Relaxed structures from a DFT study of these cases:
- HfCl4 adsorbed on a full inhibitor layer of phenylphosphonic acid (bound by PhPO3H2 + OH* → PC6H6O3* + H2O; 3.4 per nm²) on amorphous SiO2 with 4.1 OH per nm²
- the reaction O-H* + HfCl4 → O-HfCl3* + HCl at a full inhibitor layer of phenylphosphonic acid (bound by PhPO3H2 + OH* → PC6H6O3* + H2O; 3.4 per nm²) on amorphous SiO2 with 4.1 OH per nm²
- the reaction [C6H5O3P]H* + HfCl4 → [C6H5O3P]HfCl3* + HCl at a full inhibitor layer of phenylphosphonic acid (bound by PhPO3H2 + OH* → PC6H6O3* + H2O; 3.4 per nm²) on amorphous SiO2 with 4.1 OH per nm²
- HfCl4 adsorbed on a full inhibitor layer of phenylphosphonic acid (bound by PhPO3H2 + OH* → PC6H6O3* + H2O; 3.4 per nm²), less one molecule per cell, on amorphous SiO2 with 4.1 OH per nm²
- the reaction [C6H5O3P]H* + HfCl4 → [C6H5O3P]HfCl3* + HCl at a full inhibitor layer of phenylphosphonic acid (bound by PhPO3H2 + OH* → PC6H6O3* + H2O; 3.4 per nm²), less one molecule per cell, on amorphous SiO2 with 4.1 OH per nm²
- the reaction O-H* + HfCl4 → O-HfCl3* + HCl at a full inhibitor layer of phenylphosphonic acid (bound by PhPO3H2 + OH* → PC6H6O3* + H2O; 3.4 per nm²), less one molecule per cell, on amorphous SiO2 with 4.1 OH per nm²

They can include metastable forms and reference structures, such as a clean host or a free molecule. Learned potentials proposed many of the starting structures, and made any amorphous part.

A slab (C30H37O70P5Si29), relaxed in r2SCAN+rVV10 with the first 34 atoms held:
171
Lattice="12.0481 0 0 -0.1842 12.0409 0 0 0 30" pbc="T T F"
H 6.495 8.504 6
H 1.397 2.37 6.221
H 5.891 4.253 6.189
H 11.44 11.547 6.236
O 0.269 11.591 6.618
O 0.771 2.226 6.933
O 8.161 3.645 7.092
H 10.633 4.226 7.212
Si 6.606 3.958 7.436
Si 6.571 8.685 7.449
Si 0.771 0.764 7.654
O 7.192 10.182 7.744
H 2.94 4.14 7.884
Si 9.444 3.98 8.027
O 5.941 2.668 8.148
O 7.549 7.546 8.092
O 5.076 8.57 8.086
O 2.237 0.405 8.21
O 6.488 5.182 8.481
O 9.145 0.083 8.704
O 11.695 0.874 8.784
O 9.067 5.368 8.81
O 3.884 10.753 8.875
O 9.703 2.679 8.951
Si 7.654 6.183 8.968
Si 7.948 10.878 9.001
Si 3.326 0.06 9.346
Si 10.2 1.178 9.301
Si 4.285 9.267 9.312
O 8.806 9.659 9.647
O 2.968 8.441 9.835
O 6.863 11.426 10.101
O 5.329 9.28 10.562
O 2.308 11.819 10.685
Si 3.005 4.307 9.332
O 2.992 5.9 9.492
O 4.474 1.164 9.668
Si 5.365 2.52 9.679
O 4.373 3.747 9.987
O 1.781 3.619 10.143
O 7.334 6.422 10.531
Si 2.84 7.033 10.603
O 10.327 1.088 10.906
O 6.5 2.63 10.863
Si 9.211 9.476 11.201
O 1.405 6.817 11.34
O 10.693 10.029 11.434
O 11.704 3.278 11.537
O 4.133 7.035 11.602
Si 1.269 3.326 11.653
O 9.05 7.96 11.677
Si 7.119 11.474 11.71
O 9.037 3.167 11.779
Si 10.446 2.351 11.926
Si 4.996 8.392 11.915
Si 7.607 2.443 12.049
Si 7.713 7.079 11.955
Si 1.982 0.296 12.112
O 7.919 0.86 12.093
O 8.195 10.356 12.094
O 1.923 1.921 12.151
O 0.297 11.845 12.328
O 6.452 7.999 12.466
O 1.651 4.575 12.646
Si 11.418 10.611 12.746
O 5.879 11.266 12.745
Si 1.121 6.11 12.786
O 4.003 9.236 12.88
O 8.052 6.058 13.131
O 0.284 9.371 13.242
O 2.724 11.589 13.225
H 4.138 1.732 13.425
O 10.734 1.817 13.418
O 11.662 6.129 13.393
O 7.214 2.8 13.591
H 5.202 3.948 13.612
O 1.901 7.167 13.788
O 10.364 11.233 13.82
Si 3.348 10.268 13.936
C 3.821 2.411 14.205
C 4.436 3.645 14.31
Si 1.093 8.506 14.339
Si 5.915 11.312 14.38
Si 10.315 0.671 14.476
O 6.189 5.929 14.638
Si 7.904 6.407 14.745
H 3.508 7.087 14.714
O 9.584 7.145 14.763
O 6.266 0.753 14.926
O 8.803 1.031 14.9
Si 7.424 1.878 14.924
Si 11.091 6.635 14.858
O 2.254 9.501 14.866
O 7.15 10.392 14.926
O 4.521 10.743 14.936
H 2.328 1.085 15.01
C 2.814 2.049 15.093
O -0.023 7.92 15.342
O 7.317 7.951 15.26
C 4.106 4.488 15.368
O 4.143 7.209 15.444
H 9.646 8.616 15.547
P 5.079 5.939 15.697
O 11.292 0.736 15.776
O 8.246 5.301 15.864
P 7.71 9.288 15.87
O 9.242 9.461 15.913
O 11.415 5.46 15.958
C 2.425 2.917 16.1
O 7.236 2.737 16.274
C 3.103 4.116 16.26
H 1 11.047 16.423
H 8.74 5.664 16.628
H 1.634 2.643 16.787
H 5.044 8.888 16.938
H 1.562 6.672 16.952
H 2.879 4.742 17.108
O 5.517 6.031 17.123
P 11.069 0.818 17.359
C 0.686 10.753 17.417
H 5.84 0.275 17.464
P 10.927 5.529 17.494
C 7.046 9.496 17.486
O 9.583 0.61 17.617
H 2.118 9.165 17.568
H 6.428 5.061 17.701
O 9.913 6.596 17.651
C 5.693 9.234 17.733
P 7.017 2.899 17.841
H 10.967 3.298 17.85
O 10.361 4.14 17.84
O 11.702 2.064 17.884
C 5.108 0.907 17.955
C 1.517 6.357 17.987
C 11.699 11.434 18.048
H 8.882 1.392 18.086
C 1.32 9.703 18.069
H 3.462 11.392 18.083
C 5.406 2.243 18.231
O 7.043 4.383 18.199
C 3.881 0.38 18.321
H 8.942 10.091 18.313
H 3.554 6.91 18.389
C 0.357 5.766 18.48
C 7.895 9.91 18.514
O 8.068 2.145 18.597
C 2.635 6.508 18.802
C 4.476 3.03 18.914
C 2.956 1.165 19.001
C 5.199 9.402 19.016
H 4.705 4.066 19.131
H 4.154 9.201 19.222
H 1.993 0.753 19.278
C 3.258 2.487 19.303
C 11.305 11.064 19.338
C 0.931 9.343 19.353
H 2.532 3.106 19.817
C 0.311 5.362 19.82
C 7.38 10.087 19.79
H 10.496 11.599 19.824
H 1.421 8.519 19.856
C 6.037 9.837 20.039
C -0.101 10.023 19.988
C 2.584 6.1 20.129
H 11.46 4.897 20.208
C 1.416 5.541 20.641
H 8.031 10.419 20.589
H 3.458 6.212 20.761
H 11.64 9.733 20.986
H 5.637 9.978 21.036
H 1.373 5.224 21.676

A slab (C30Cl3H36HfO70P5Si29), relaxed in r2SCAN+rVV10 with the first 34 atoms held:
174
Lattice="12.0481 0 0 -0.1842 12.0409 0 0 0 30" pbc="T T F"
H 6.495 8.504 6
H 1.397 2.37 6.221
H 5.891 4.253 6.189
H 11.44 11.547 6.235
O 0.269 11.591 6.618
O 0.771 2.226 6.933
O 8.161 3.645 7.092
H 10.633 4.226 7.212
Si 6.606 3.958 7.436
Si 6.571 8.685 7.449
Si 0.771 0.764 7.654
O 7.192 10.182 7.744
H 2.94 4.14 7.884
Si 9.444 3.98 8.027
O 5.941 2.668 8.148
O 7.549 7.546 8.092
O 5.076 8.57 8.086
O 2.237 0.405 8.21
O 6.488 5.182 8.481
O 9.145 0.083 8.704
O 11.695 0.874 8.784
O 9.067 5.368 8.81
O 3.884 10.753 8.875
O 9.703 2.679 8.951
Si 7.654 6.183 8.968
Si 7.948 10.878 9.001
Si 3.326 0.06 9.346
Si 10.2 1.178 9.301
Si 4.285 9.267 9.312
O 8.806 9.659 9.647
O 2.968 8.441 9.835
O 6.863 11.426 10.101
O 5.329 9.28 10.562
O 2.308 11.819 10.685
Si 3.01 4.306 9.33
O 3.032 5.899 9.475
O 4.473 1.161 9.665
Si 5.364 2.512 9.666
O 4.373 3.737 9.99
O 1.783 3.634 10.149
O 7.366 6.411 10.544
Si 2.843 7.03 10.582
O 6.521 2.618 10.815
O 10.328 1.087 10.907
Si 9.201 9.457 11.201
O 1.385 6.81 11.263
O 10.699 9.996 11.376
O 11.701 3.27 11.541
O 4.11 7.048 11.606
Si 1.264 3.339 11.657
O 9.056 7.948 11.727
Si 7.126 11.484 11.715
O 9.041 3.172 11.766
Si 10.442 2.35 11.929
Si 4.989 8.394 11.918
Si 7.605 2.451 12.014
Si 7.727 7.053 11.986
Si 1.975 0.312 12.108
O 7.946 0.871 12.09
O 8.175 10.337 12.083
O 1.933 1.942 12.169
O 0.275 11.882 12.296
H 4.164 3.169 12.503
O 6.438 7.935 12.451
O 1.606 4.606 12.636
Si 1.111 6.155 12.726
Si 11.396 10.633 12.675
O 5.91 11.32 12.785
O 4.042 9.302 12.862
O 8.068 5.956 13.115
H 5.086 5.34 13.218
O 0.29 9.445 13.227
O 2.71 11.626 13.232
O 11.63 6.202 13.309
O 10.727 1.813 13.431
O 7.139 2.853 13.512
C 4.191 3.42 13.556
O 10.235 11.241 13.646
O 1.869 7.212 13.716
Si 3.375 10.31 13.932
C 4.705 4.641 13.953
H 3.389 1.539 14.213
Si 1.124 8.556 14.288
Si 10.214 0.626 14.393
Si 5.898 11.475 14.417
C 3.75 2.51 14.507
Si 8.476 5.7 14.665
H 6.266 7.949 14.698
O 9.074 4.182 14.779
O 7.862 8.418 14.816
O 2.286 9.523 14.836
O 6.181 0.947 14.901
O 8.768 1.114 14.919
Si 7.401 2.012 14.886
Si 11.315 6.586 14.871
O 5.4 7.525 14.938
O 4.524 10.835 14.937
O 9.751 6.601 15.173
O 7.163 10.774 15.154
C 4.75 4.951 15.31
O -0.031 7.993 15.287
H 9.593 4.067 15.592
O 7.191 5.917 15.621
O 11.136 0.378 15.728
O 0.086 5.484 15.772
P 7.901 9.542 15.768
C 3.795 2.824 15.854
P 5.672 6.323 15.924
O 9.38 10.032 16.036
O 0.999 1.884 16.119
O 7.208 2.835 16.268
C 4.265 4.056 16.26
H 3.473 2.099 16.586
H 1.267 2.819 16.639
P 0.091 0.872 16.799
H 11.641 9.938 16.795
O 10.896 3.883 17.041
H 9.506 10.346 16.951
P 0.152 4.751 17.146
O 1.395 3.937 17.288
H 4.29 4.33 17.305
O 5.425 6.585 17.346
C 0.527 10.221 17.259
C 7.26 9.314 17.412
C 0.899 11.558 17.353
H 10.958 3.03 17.537
H 6.34 11.255 17.532
H 8.095 7.333 17.594
H 1.098 8.196 17.625
P 7.668 3.245 17.728
C 1.387 9.234 17.719
O 8.331 4.55 17.805
C 2.131 11.898 17.92
H 2.605 0.898 18.009
O 11.334 1.469 17.96
O 8.585 2.026 18.147
C 7.616 8.157 18.108
C 6.607 10.355 18.075
H 10.013 6.365 18.161
C 2.625 9.567 18.25
C 2.99 10.904 18.357
H 5.813 1.065 18.467
C 0.043 5.898 18.484
H 3.315 8.787 18.555
C 10.901 6.58 18.746
C 6.224 3.156 18.77
H 3.956 11.167 18.764
C 5.509 1.975 18.974
H 2.086 5.555 19.069
H 6.373 5.241 19.229
Cl 9.956 10.921 19.157
C 1.174 6.102 19.281
C 5.835 4.325 19.424
C 6.329 10.245 19.429
Hf 9.798 1.226 19.451
C 7.324 8.05 19.46
C 4.416 1.966 19.827
C 10.858 7.492 19.791
H 3.869 1.049 20.008
H 7.591 7.145 19.992
H 9.945 8.036 19.995
H 5.865 11.068 19.959
C 6.692 9.095 20.122
C 4.728 4.314 20.263
C 1.112 7.007 20.33
C 4.019 3.138 20.466
C -0.063 7.707 20.577
Cl 11.109 2.743 20.677
H 4.422 5.23 20.756
H 1.986 7.174 20.949
Cl 8.185 0.93 21.145
H 3.156 3.127 21.121
H 6.486 9.02 21.183
H -0.105 8.425 21.388

A slab (C24Cl4H32HfO68P4Si29), relaxed in r2SCAN+rVV10 with the first 34 atoms held:
162
Lattice="12.0481 0 0 -0.1842 12.0409 0 0 0 30" pbc="T T F"
H 6.495 8.504 6
H 1.397 2.37 6.221
H 5.891 4.253 6.189
H 11.44 11.547 6.235
O 0.269 11.591 6.618
O 0.771 2.226 6.933
O 8.161 3.645 7.092
H 10.633 4.226 7.212
Si 6.606 3.958 7.436
Si 6.571 8.685 7.449
Si 0.771 0.764 7.654
O 7.192 10.182 7.744
H 2.94 4.14 7.884
Si 9.444 3.98 8.027
O 5.941 2.668 8.148
O 7.549 7.546 8.092
O 5.076 8.57 8.086
O 2.237 0.405 8.21
O 6.488 5.182 8.481
O 9.145 0.083 8.704
O 11.695 0.874 8.784
O 9.067 5.368 8.81
O 3.884 10.753 8.875
O 9.703 2.679 8.951
Si 7.654 6.183 8.968
Si 7.948 10.878 9.001
Si 3.326 0.06 9.346
Si 10.2 1.178 9.301
Si 4.285 9.267 9.312
O 8.806 9.659 9.647
O 2.968 8.441 9.835
O 6.863 11.426 10.101
O 5.329 9.28 10.562
O 2.308 11.819 10.685
Si 2.997 4.299 9.328
O 2.969 5.889 9.498
O 4.468 1.167 9.661
Si 5.355 2.521 9.668
O 4.368 3.751 9.986
O 1.779 3.571 10.113
O 7.311 6.452 10.522
Si 2.832 7.035 10.598
O 6.497 2.634 10.833
O 10.324 1.102 10.903
Si 9.203 9.478 11.213
O 1.39 6.839 11.322
O 11.694 3.301 11.508
O 10.682 10.022 11.481
Si 1.262 3.325 11.628
O 4.125 7.037 11.593
O 9.019 7.962 11.727
Si 7.109 11.472 11.713
O 9.007 3.178 11.784
Si 10.43 2.381 11.902
Si 4.962 8.407 11.921
Si 7.58 2.433 12.028
Si 7.67 7.092 11.954
Si 1.992 0.302 12.123
O 7.923 0.861 12.064
O 8.19 10.359 12.095
O 1.923 1.936 12.188
O 0.316 11.815 12.338
O 6.408 7.966 12.507
O 1.671 4.589 12.584
O 5.884 11.255 12.749
Si 1.168 6.128 12.773
O 3.958 9.282 12.833
Si 11.426 10.598 12.792
O 7.981 5.951 13.048
H 4.295 3.006 13.192
O 0.245 9.335 13.298
O 2.746 11.661 13.256
O 10.75 1.839 13.377
O 11.72 6.093 13.422
O 7.08 2.766 13.541
H 5.75 4.922 13.701
O 1.932 7.176 13.767
Si 3.344 10.303 13.935
O 10.405 11.254 13.889
C 4.112 3.599 14.08
Si 10.304 0.723 14.44
C 4.928 4.682 14.362
Si 1.14 8.492 14.357
Si 5.933 11.288 14.395
Si 8.511 5.772 14.561
H 2.443 2.416 14.719
O 8.763 1.016 14.803
O 9.018 4.266 14.766
O 6.209 0.755 14.919
Si 7.38 1.864 14.874
C 3.07 3.273 14.938
Si 11.292 6.543 14.941
O 9.703 6.82 14.926
O 2.258 9.529 14.853
O 7.105 10.3 14.945
O 4.528 10.726 14.921
O 0.061 7.875 15.401
O 5.555 7.969 15.352
H 6.197 8.713 15.42
C 4.712 5.425 15.524
O 7.304 6.172 15.595
H 9.334 4.148 15.707
O 11.229 0.999 15.752
H 7.561 10.567 15.754
O 11.707 5.364 15.988
C 2.816 4.045 16.064
P 5.891 6.62 16.057
O 7.248 2.663 16.299
C 3.639 5.121 16.365
H 1.996 3.8 16.724
H 1.884 1.322 16.826
H 4.064 0.223 17.124
C 1.929 0.281 17.129
P 11.276 0.446 17.245
O 9.775 4.397 17.218
H 3.482 5.692 17.274
C 2.97 11.71 17.313
P 11.194 4.859 17.413
O 9.935 11.483 17.424
C 0.567 11.604 17.367
O 7.928 0.565 17.558
O 5.87 6.701 17.556
H 9.007 11.956 17.558
P 7.402 1.949 17.743
H 9.493 7.166 17.787
C 0.624 10.277 17.785
C 3.027 10.391 17.756
O 0.132 3.782 17.853
H 3.995 9.924 17.906
H 11.744 2.756 18.002
C 1.861 9.676 17.989
H 11.76 9.725 17.958
H 8.922 3.512 18.085
H 5.268 3.905 18.051
Cl 7.078 9.363 18.058
O 11.208 1.615 18.178
H 1.91 8.65 18.33
C 10.291 7.209 18.521
C 5.843 1.9 18.583
O 8.247 2.935 18.572
C 5.007 3.016 18.613
C 11.279 6.219 18.552
C 5.54 0.771 19.35
H 6.013 11.95 19.328
C 3.85 2.989 19.378
H 3.196 3.853 19.394
Hf 6.023 7.667 19.416
H 9.545 8.998 19.431
H 0.994 5.494 19.547
C 0.239 6.269 19.517
C 10.312 8.234 19.455
Cl 3.755 7.026 19.681
C 4.394 0.763 20.134
C 3.547 1.865 20.14
Cl 7.442 6.066 20.284
C 0.254 7.3 20.448
C 11.315 8.276 20.418
H 2.646 1.851 20.742
H 3.978 11.929 20.729
H 11.323 9.076 21.149
H 1.038 7.336 21.194
Cl 5.921 9.208 21.199

A slab (C24Cl4H32HfO68P4Si29), relaxed in r2SCAN+rVV10 with the first 34 atoms held:
162
Lattice="12.0481 0 0 -0.1842 12.0409 0 0 0 30" pbc="T T F"
H 6.495 8.504 6
H 1.397 2.37 6.221
H 5.891 4.253 6.189
H 11.44 11.547 6.236
O 0.269 11.591 6.618
O 0.771 2.226 6.933
O 8.161 3.645 7.092
H 10.633 4.226 7.212
Si 6.606 3.958 7.436
Si 6.571 8.685 7.449
Si 0.771 0.764 7.654
O 7.192 10.182 7.744
H 2.94 4.14 7.884
Si 9.444 3.98 8.027
O 5.941 2.668 8.148
O 7.549 7.546 8.092
O 5.076 8.57 8.086
O 2.237 0.405 8.21
O 6.488 5.182 8.481
O 9.145 0.083 8.704
O 11.695 0.874 8.784
O 9.067 5.368 8.81
O 3.884 10.753 8.875
O 9.703 2.679 8.951
Si 7.654 6.183 8.968
Si 7.948 10.878 9.001
Si 3.326 0.06 9.346
Si 10.2 1.178 9.301
Si 4.285 9.267 9.312
O 8.806 9.659 9.647
O 2.968 8.441 9.835
O 6.863 11.426 10.101
O 5.329 9.28 10.562
O 2.308 11.819 10.685
Si 3.006 4.297 9.328
O 3.011 5.89 9.48
O 4.471 1.162 9.66
Si 5.36 2.514 9.668
O 4.37 3.74 9.994
O 1.781 3.591 10.122
O 7.322 6.443 10.527
Si 2.848 7.028 10.584
O 6.507 2.62 10.825
O 10.329 1.104 10.903
Si 9.203 9.474 11.211
O 1.4 6.812 11.285
O 11.699 3.295 11.524
O 10.68 10.028 11.462
Si 1.266 3.325 11.638
O 4.13 7.039 11.594
O 9.031 7.957 11.726
Si 7.11 11.469 11.716
O 9.009 3.17 11.795
Si 10.433 2.375 11.915
Si 4.971 8.407 11.92
Si 7.581 2.423 12.029
Si 7.683 7.089 11.957
Si 1.988 0.304 12.121
O 7.937 0.852 12.069
O 8.18 10.344 12.093
O 1.933 1.937 12.189
O 0.308 11.827 12.337
O 6.42 7.969 12.494
O 1.68 4.582 12.6
Si 1.17 6.124 12.743
O 3.984 9.287 12.843
Si 11.417 10.606 12.776
O 5.889 11.27 12.766
H 4.161 3.149 13.089
O 7.978 5.965 13.072
O 0.247 9.349 13.279
O 2.74 11.657 13.252
O 10.752 1.828 13.391
O 11.709 6.113 13.356
O 7.055 2.752 13.531
H 5.468 5.181 13.543
O 1.931 7.178 13.731
Si 3.346 10.305 13.931
O 10.367 11.245 13.857
C 4.114 3.607 14.068
C 4.843 4.756 14.321
Si 1.137 8.491 14.327
Si 10.294 0.707 14.445
Si 5.934 11.286 14.413
Si 8.536 5.728 14.567
O 9.047 4.217 14.702
O 8.772 1.053 14.847
O 2.261 9.515 14.833
Si 7.376 1.886 14.884
H 2.79 2.122 14.873
Si 11.328 6.514 14.9
O 7.068 10.234 14.929
O 4.509 10.755 14.935
O 6.243 0.739 14.964
O 9.739 6.748 14.96
C 3.342 3.034 15.074
O 5.611 7.884 15.225
H 6.264 8.629 15.213
O 0.058 7.864 15.361
H 9.442 4.07 15.61
C 4.794 5.333 15.592
O 7.356 6.105 15.647
O 11.241 0.889 15.76
H 7.548 10.389 15.757
O 11.871 5.326 15.876
P 5.936 6.595 16.033
O 7.21 2.77 16.251
C 3.276 3.622 16.33
C 3.996 4.778 16.594
H 1.889 0.681 16.944
H 2.671 3.182 17.11
O 10.001 4.22 17.073
P 11.143 0.311 17.243
P 11.457 4.581 17.213
C 1.542 11.69 17.241
O 0.365 3.402 17.333
H 3.627 11.223 17.336
C 0.241 11.2 17.408
O 9.643 11.569 17.368
O 5.865 6.818 17.524
C 2.621 10.86 17.484
H 8.955 0.083 17.564
H 3.969 5.229 17.578
O 7.729 0.771 17.699
Cl 8.052 8.818 17.696
P 7.318 2.204 17.763
H 11.913 2.489 17.756
C 0.031 9.883 17.812
H 11.069 9.511 17.935
C 2.412 9.551 17.898
H 9.022 3.589 17.985
H 3.255 8.903 18.101
C 1.125 9.062 18.057
H 5.218 0.352 18.216
O 11.286 1.466 18.187
H 9.881 6.771 18.25
H 0.975 8.038 18.37
O 8.238 3.197 18.499
C 5.769 2.38 18.61
C 11.702 5.663 18.598
C 4.924 1.275 18.697
C 10.747 6.64 18.89
H 1.491 4.722 19.214
Hf 6.298 7.969 19.173
C 5.451 3.556 19.292
H 6.126 4.402 19.262
C 3.761 1.345 19.45
C 0.756 5.486 19.44
H 3.121 0.477 19.537
Cl 5.764 10.158 19.807
C 4.284 3.623 20.041
Cl 4.183 7.157 19.951
C 10.9 7.439 20.014
C 3.438 2.522 20.116
H 10.163 8.2 20.232
H 4.05 4.535 20.575
C 0.89 6.277 20.573
H 2.536 2.571 20.715
Cl 7.621 6.845 20.702
C -0.059 7.252 20.857
H 1.74 6.14 21.228
H 0.054 7.872 21.738

A slab (C24Cl4H32HfO68P4Si29), relaxed in r2SCAN+rVV10 with the first 34 atoms held:
162
Lattice="12.0481 0 0 -0.1842 12.0409 0 0 0 30" pbc="T T F"
H 6.495 8.504 6
H 1.397 2.37 6.221
H 5.891 4.253 6.189
H 11.44 11.547 6.236
O 0.269 11.591 6.618
O 0.771 2.226 6.933
O 8.161 3.645 7.092
H 10.633 4.226 7.212
Si 6.606 3.958 7.436
Si 6.571 8.685 7.449
Si 0.771 0.764 7.654
O 7.192 10.182 7.744
H 2.94 4.14 7.884
Si 9.444 3.98 8.027
O 5.941 2.668 8.148
O 7.549 7.546 8.092
O 5.076 8.57 8.086
O 2.237 0.405 8.21
O 6.488 5.182 8.481
O 9.145 0.083 8.704
O 11.695 0.874 8.784
O 9.067 5.368 8.81
O 3.884 10.753 8.875
O 9.703 2.679 8.951
Si 7.654 6.183 8.968
Si 7.948 10.878 9.001
Si 3.326 0.06 9.346
Si 10.2 1.178 9.301
Si 4.285 9.267 9.312
O 8.806 9.659 9.647
O 2.968 8.441 9.835
O 6.863 11.426 10.101
O 5.329 9.28 10.562
O 2.308 11.819 10.685
Si 3.002 4.299 9.334
O 3.003 5.893 9.491
O 4.472 1.162 9.663
Si 5.358 2.518 9.658
O 4.367 3.739 9.99
O 1.783 3.605 10.153
O 7.32 6.476 10.509
Si 2.861 7.031 10.596
O 6.555 2.65 10.748
O 10.342 1.098 10.91
Si 9.232 9.482 11.197
O 1.422 6.797 11.329
O 10.722 10.028 11.421
O 11.75 3.255 11.614
O 4.153 7.048 11.592
Si 1.32 3.31 11.681
O 9.07 7.968 11.721
Si 7.12 11.468 11.729
O 9.056 3.159 11.795
Si 7.72 7.088 11.937
Si 5.019 8.404 11.927
Si 10.463 2.343 11.957
Si 7.592 2.463 11.975
Si 2.012 0.307 12.128
O 7.893 0.88 12.068
O 8.245 10.384 12.085
O 2.016 1.936 12.211
O 0.301 11.895 12.341
O 6.483 7.997 12.483
O 1.747 4.566 12.652
Si 11.428 10.648 12.728
Si 1.197 6.092 12.781
O 5.963 11.185 12.825
O 4.033 9.241 12.895
O 8.055 5.9 12.962
O 0.306 9.421 13.243
O 2.73 11.599 13.235
O 10.745 1.787 13.45
O 7.015 2.884 13.428
O 11.754 6.051 13.44
O 1.965 7.17 13.757
O 10.305 11.24 13.791
Si 3.39 10.297 13.944
O 5.091 6.298 14.242
H 4.158 6.565 14.228
Si 1.158 8.515 14.284
Si 10.176 0.686 14.474
Si 8.515 5.63 14.48
Si 5.951 11.341 14.484
O 9.123 4.154 14.665
O 6.103 0.883 14.789
O 8.665 1.142 14.796
Si 7.268 1.988 14.773
O 2.301 9.486 14.847
Si 11.276 6.557 14.928
O 9.673 6.702 14.91
O 4.504 10.803 14.954
H 9.672 10.088 15.07
O 0.022 7.937 15.277
O 7.074 10.593 15.33
O 7.185 5.842 15.418
H 4.263 4.247 15.534
H 9.508 4.049 15.581
P 5.842 6.608 15.602
O 6.07 8.081 15.775
O 10.96 0.524 15.882
O 6.963 2.931 16.069
O 11.792 5.565 16.111
Cl 9.672 9.444 16.206
H 0.828 10.716 16.199
C 4.126 4.707 16.506
O 0.686 2.039 16.753
C 4.841 5.863 16.85
H 5.006 1.019 16.958
H 2.691 3.259 17.14
O 9.939 4.251 17.112
Hf 7.046 9.537 17.051
P 11.685 1.054 17.182
C 0.89 10.723 17.279
C 3.24 4.15 17.411
H 2.187 9.016 17.385
H 0.512 3.19 17.458
P 11.226 4.945 17.461
P 7.264 2.762 17.623
H 11.624 7.894 17.569
O 8.316 1.724 17.769
H 8.539 4.422 17.862
C 1.654 9.775 17.943
C 4.875 1.41 17.96
H 9.623 1.678 17.982
O 0.292 4.069 18.022
Cl 4.952 9.96 18.03
C 0.222 11.712 17.994
C 4.662 6.445 18.106
Cl 7.835 7.53 18.121
O 10.675 1.609 18.177
O 7.612 4.18 18.155
H 3.088 0.287 18.309
H 5.205 7.336 18.379
C 5.78 2.331 18.485
C 11.174 7.544 18.487
C 3.79 1 18.721
C 3.066 4.733 18.661
C 10.947 6.189 18.69
Cl 8.101 10.904 18.68
C 3.778 5.873 19.007
H 10.918 9.517 19.275
C 1.767 9.823 19.327
H 2.366 4.298 19.359
C 0.317 11.744 19.388
C 10.798 8.46 19.461
C 5.603 2.829 19.779
H 2.382 9.093 19.84
H 12.017 0.465 19.943
C 10.385 5.744 19.893
C 3.615 1.495 20.006
H 3.644 6.326 19.982
C 1.097 10.803 20.048
H 10.207 4.685 20.051
H 6.304 3.55 20.178
C 4.522 2.406 20.536
H 2.767 1.168 20.596
C 10.236 8.021 20.649
C 10.045 6.661 20.873
H 1.175 10.831 21.128
H 9.926 8.742 21.396
H 4.382 2.795 21.537
H 9.605 6.317 21.801
